Simulation summary

## BaSr3RhAu (space group Pmm2, No. 25)
DFT (r2SCAN) results
mean distance from Ba to its 10 nearest neighbours: 3.587 Å